- Cd2HgO3 [Imm2]: HSE calculated E_g 0.31 eV